Calculations on CdS$_2$Sn (space group R3m, rhombohedral) (uniaxially strained by -0.75% along [1-100]) with PET-OMAD-S+D3(BJ) (machine-learned potential) yield an energy relative to the unstrained cell of 0.177 meV/atom and a uniaxial stress, positive in tension of -0.254 GPa.
Calculations on Pd$_5$Sr (space group P6/mmm, hexagonal) with PET-OMAD-S (machine-learned potential) yield a lowest optical phonon at the zone centre (negative if imaginary) of 66.04 cm⁻¹.
With r2SCAN, we obtain for Ga2AlN3 (space group Immm) (-0.5% uniaxial strain along [001]) a volume of 9.0 Å³ per atom.
With HSEsol, we obtain for GaInTe$_2$ (space group I222, orthorhombic) ((001)-plane biaxial strain: -4.5%) a calculated smallest direct gap of 0.331 eV.
With PBEsol, we obtain for AgCo$_2$Pd (space group P2/m, monoclinic) a formation energy of 0.30 eV per atom.
Calculations on AsIn$_2$P (space group P-4m2, tetragonal) with LDA yield a density of 5.366 g/cm³, a mean distance to the nearest neighbour of 2.551 Å, a lattice constant a of 4.187 Å, a lattice constant c of 5.923 Å and a mean distance from the In site to its 4 nearest neighbours of 2.565 Å.
Calculations on rutile F$_2$Mg (space group P4$_2$/mnm, tetragonal) (initial structure: rutile) with GLLB-SC yield a calculated band gap of 13.02 eV. In the lab, F2Mg (P42/mnm) shows an optical gap of 11.8 eV (single crystal).
With SevenNet-0 (machine-learned potential), we obtain for MoN$_2$Zr (space group P-6m2, hexagonal) ((10-10)-plane biaxial strain: -2%) a volume of 10.7 Å³ per atom.